Calculated properties

- Pt₂S₃ in R3̄m: HISS density of states within about 0.4 eV of the Fermi energy 0.172 states/eV per atom
- PdCu₄ in C2/m, substitutional gold on the palladium site (Au(Pd)), 1 out of 6: r²SCAN+rVV10 density of states within about 0.4 eV of the Fermi energy 0.300 states/eV per atom
- Ti8C2N3 in C2/m: vdW-DF3-opt1 density of states within about 0.4 eV of the Fermi energy 0.526 states/eV per atom
- HfTa₂V₃C₆ in P4mm: SG4 density of states within about 0.4 eV of the Fermi energy 0.492 states/eV per atom
- TaNbCo₃Al₃ in P4mm, substitutional ruthenium on the cobalt site (Ru(Co)) (next to 4 Al, 4 Co and 4 Ta), 1 out of 12: r²SCAN+rVV10 density of states within about 0.4 eV of the Fermi energy 0.594 states/eV per atom, spin polarization near the Fermi level -5.78 %, net spin magnetisation per cell 12.62 Bohr magnetons, max. atomic spin moment ms 1.509 Bohr magnetons
- SrLaIr in P3m1, neutral lanthanum on the iridium site (La(Ir)), supercell size: 27 atoms: r²SCAN+SOC density of states within about 0.4 eV of the Fermi energy 0.697 states/eV per atom
- La₂Pt₄NiGa₃ in P4̄m2, neutral nickel on the platinum site (Ni(Pt)) (site 3 of 3), supercell size: 30 atoms: GGA-PBEsol density of states within about 0.4 eV of the Fermi energy 0.611 states/eV per atom
- Y3Pd3Ag2 in P63/mcm: r²SCAN density of states within about 0.4 eV of the Fermi energy 0.578 states/eV per atom, elastic modulus C11 109.5 GPa, elastic modulus C12 56.69 GPa, elastic modulus C13 45.31 GPa, elastic modulus C33 124.7 GPa, elastic modulus C44 -4.73 GPa
- NiAs-type AlP: HSE (remark: doubtful) density of states within about 0.4 eV of the Fermi energy 0.134 states/eV per atom
- La₂PdZn₄Ga₃ in P4̄m2: GGA-PBEsol density of states within about 0.4 eV of the Fermi energy 0.474 states/eV per atom
- Mg2HfIn in P4/mmm, Cd substituting for In, 1 in 8: HSE density of states within about 0.4 eV of the Fermi energy 0.381 states/eV per atom
- Mg₅PdAl in P4/mmm, substitutional copper on the magnesium site (Cu(Mg)) (14-fold site), 1 out of 20: r²SCAN density of states within about 0.4 eV of the Fermi energy 0.329 states/eV per atom
- VGe₂ in I4/mmm, neutral vanadium vacancy (Vac(V)), supercell size: 27 atoms: GGA-PBEsol density of states within about 0.4 eV of the Fermi energy 0.619 states/eV per atom
- Ga₄AsBi₃ in P4̄3m, neutral bismuth on the arsenic site (Bi(As)), supercell size: 32 atoms: r²SCAN+SOC density of states within about 0.4 eV of the Fermi energy 0.089 states/eV per atom
- Pt₈CuAg₃ in P4̄m2: HSE (remark: doubtful) density of states within about 0.4 eV of the Fermi energy 0.261 states/eV per atom
- Y₅Ni₂Te in Fmmm, substitutional selenium on the tellurium site (Se(Te)), 1 out of 4: GGA-PBEsol density of states within about 0.4 eV of the Fermi energy 1.000 states/eV per atom
- Mg₇AlPt₄ in Imma, long dopant–dopant distance: MS-PBEl density of states within about 0.4 eV of the Fermi energy 0.322 states/eV per atom
- Rh₅Ga₂Ge in Pbam, neutral gallium on the rhodium site (Ga(Rh)) (next to 4 Ga, 1 Ge and 8 Rh), supercell size: 32 atoms: HSEsol density of states within about 0.4 eV of the Fermi energy 0.350 states/eV per atom
- MnAu9Ag2 in P4/mmm, neutral Au-on-Ag antisite, 24-atom cell: GGA-PBEsol (remark: not the ground state) density of states within about 0.4 eV of the Fermi energy 0.359 states/eV per atom, spin polarization near the Fermi level -19.39 %, net spin magnetisation per cell 8.846 Bohr magnetons, max. atomic spin moment ms 4.159 Bohr magnetons
- PdSn₅ in Fmmm, substitutional gold on the palladium site (Au(Pd)), 1 out of 4: LDA density of states within about 0.4 eV of the Fermi energy 0.461 states/eV per atom
- FeNi₆Ga in P4/mmm: LDA density of states within about 0.4 eV of the Fermi energy 0.871 states/eV per atom, spin polarization near the Fermi level -29.70 %, max. atomic spin moment ms 2.718 Bohr magnetons
- MgCu6Si2 in P4/mmm: HSE density of states within about 0.4 eV of the Fermi energy 0.226 states/eV per atom
- ZrMnPt₂ in P4/mmm, neutral zirconium vacancy (V(Zr)), supercell size: 32 atoms: GGA-PBEsol density of states within about 0.4 eV of the Fermi energy 0.597 states/eV per atom, spin polarization near the Fermi level -61.02 %, net spin magnetisation per cell 26.2 Bohr magnetons, max. atomic spin moment ms 3.483 Bohr magnetons
- PtNi₂Si₃ in R3m, neutral platinum vacancy (V(Pt)), supercell size: 24 atoms: N12 density of states within about 0.4 eV of the Fermi energy 0.406 states/eV per atom